Simulation summary

- CsCaBrCl2 (space group P4/mmm): r2SCAN (remark: doubtful: it includes the strain energy of another functional's geometry) ΔE_mix vs. Pm-3m CsCaBr3 and Pm-3m CsCaCl3 3.439 meV/atom